## Ba2FeSbS5 [No. 62]
r2SCAN+rVV10 shifted to the HSE06 gap results
calculated absorption onset energy minus bandgap: 0.11 eV
photon energy at which the direct absorption coefficient reaches 10 μm⁻¹: 2.65 eV
direct-transition absorption coefficient α(589 nm): 0.00 per μm
ideal PCE at 0.5 μm absorber thickness (direct transitions only): 14.4 %

## Ce2PuTaN6 [No. 14]
r2SCAN shifted to the HSE06 gap results
calculated absorption onset energy minus bandgap: 0.18 eV
photon energy at which the direct absorption coefficient reaches 10 μm⁻¹: 1.85 eV
direct-transition absorption coefficient α(589 nm): 24 per μm
ideal PCE at 0.5 μm absorber thickness (direct transitions only): 24.4 %

## CeMn2UO8 [No. 82]
r2SCAN+U shifted to the HSE06 gap results
calculated absorption onset energy minus bandgap: 0.02 eV
photon energy at which the direct absorption coefficient reaches 10 μm⁻¹: 2.13 eV
direct-transition absorption coefficient α(589 nm): 8.7 per μm
ideal PCE at 0.5 μm absorber thickness (direct transitions only): 25.4 %

## InAl2CrSe6 [C2/c]
r2SCAN shifted to the HSE06 gap results
calculated absorption onset energy minus bandgap: 0.13 eV
photon energy at which the direct absorption coefficient reaches 10 μm⁻¹: 2.38 eV
direct-transition absorption coefficient α(589 nm): 7.1 per μm
ideal PCE at 0.5 μm absorber thickness (direct transitions only): 26.2 %